Computed values

With HSE06, we obtain for the orthorhombic Fe5NiPt4 (110) surface [Pmmm, #47] (6.5 Å thin film) a work function of 4.80 eV.

With PBEsol, we obtain for an In_Ni center in CuAl2-type NiTa2 (1 out of 8) a density of states within about 0.4 eV of the Fermi level of 0.903 states/eV per atom.

Calculations on the tetragonal Al2BGaN4 (100) surface [I-4, #82] (10.6 Å thin film) with r²SCAN+D3(BJ)-ATM (remark: doubtful: a missing or small moment may come from starting with too little spin, or none) yield an electron affinity of 5.89 eV.

With r2SCAN, we obtain for the cubic AsCdNa (110) surface [F-43m, #216] (9.2 Å thin film) a surface energy of 0.40 J/m2.

With HSE06, we obtain for the monoclinic Ge2Sc2Te5 (010) surface [Cm, #8] (8.8 Å thin film) an ionization energy of 5.24 eV.

Calculations on the tetragonal MnTa4 (100) surface [I4/m, #87] (10.8 Å thin film) with HSE06 (remark: doubtful: it includes the strain energy of another functional's geometry) yield a surface energy of 3.23 J/m2.

Calculations on a neutral v_V center in rhombohedral C4Hf2TaV [R-3m, #166] (periodic cell with 32 atoms) with r²SCAN+SOC yield a density of states within about 0.4 eV of the Fermi level of 0.282 states/eV per atom.

With mTASK, we obtain for monoclinic BeCdMgSe3 [Cc, #9] a mean electron effective mass of 0.27 m_e.

Calculations on rhombohedral O18PbTi17 [R3m, #160] with PBEsol+DMFT yield a largest lasting moment of a d shell in the paramagnet of 0.082 μB and a largest instantaneous moment of a d shell of 1.502 μB.

With r2SCAN, we obtain for MgZrRhGa [F-43m] a volume of 17.0 Å³/atom.

Calculations on the rhombohedral iridium trifluoride (11-20) surface [R-3c, #167] (12.4 Å thin film) with HISS+SOC yield a theoretical band gap of 3.28 eV.

With r²SCAN+rVV10, we obtain for a neutral Zr interstitial in Hf3ZrS4Se4 [P2/m] (24-atom cell) a theoretical widest gap near the Fermi level of 0.216 eV and a theoretical gap between filled and empty levels of 0.000 eV.

With PBEsol+SOC, we obtain for a Cr_S center (site 2 of 3) in monoclinic hafnium trisulfide [P21/m, #11] (1 out of 24) (remark: doubtful: the moment doesn't fit the electron count, so bands are partly filled on this k-mesh) a net spin moment of the cell of 4.498 μB, a largest spin moment on one atom of 3.459 μB and a largest orbital moment on one atom, in size of 0.026 μB.

Calculations on tetragonal CdGeK2Se4 [I-42m, #121] with LDA yield a mean electron effective mass of 0.47 m_e.

Calculations on tetragonal Cu5Ni4 [I4/mmm, #139] with PBEsol yield a formation energy of 0.02 eV/atom.

Calculations on monoclinic Cd2Cs2Po2S [C2/m, #12] with r²SCAN+rVV10 yield a theoretical band gap of 1.39 eV.

Calculations on a 2D sheet of rhombohedral BrHIY [R3m, #160] (1L) with r²SCAN+D3(BJ) (remark: doubtful) yield an electron affinity of 2.73 eV.

With r2SCAN, we obtain for a neutral Ni_Zn center in monoclinic GaIr2NiZn2Zr3 [Cm, #8] (periodic cell with 27 atoms) a mean outward shift of the defect site's first shell of neighbours of 0.068 Å and a largest shift of a host atom of 0.222 Å.

With HSE06, we obtain for Al8Sb3P5 [C2] a theoretical band gap of 1.30 eV.

Calculations on the rhombohedral BaBrPSr (11-20) surface [R3m, #160] (9.0 Å thin film) with LDA yield an ionization energy of 3.49 eV.

Calculations on the nickel (110) surface (7.3 Å thin film) with r2SCAN (remark: doubtful: it includes the strain energy of another functional's geometry) yield a surface energy of 2.50 J/m2. Experiment gives Ni (Fm-3m) a mean surface energy of 1.9 J/m².

With r²SCAN+SOC, we obtain for the tetragonal CuHfSc (110) surface [I4mm, #107] (6.7 Å thin film) a density of states within about 0.2 eV of the Fermi level of 1.063 states/eV per atom.

Calculations on a neutral V_Te center (site 3 of 3) in trigonal NbS5Te3W3 [P3m1, #156] (36-atom supercell, elemental reference states) with SCAN (remark: doubtful: it includes the strain energy of another functional's geometry) yield a formation energy of 1.14 eV.

Calculations on an Au_Ga center in delafossite copper gallium oxide (7.69% Au-doped) with PBEsol yield a net spin moment of the cell of 2 μB and a largest spin moment on one atom of 0.728 μB.